formula, case, functional, remark, interaction potential at an internuclear distance of 1.5 Å [eV], interaction potential at an internuclear distance of 1.6 Å [eV], interaction potential at an internuclear distance of 1.8 Å [eV], interaction potential at an internuclear distance of 2 Å [eV], interaction potential at an internuclear distance of 2.2 Å [eV], interaction potential at an internuclear distance of 2.4 Å [eV]
free pair of neutral lithium and lutetium atoms, "zero of energy at infinitely separated atoms, lowest electronic state obtained", scalar-relativistic CCSD(T), not checked against measurements, 4.900, 3.517, 1.813, 0.842, 0.283, 0.004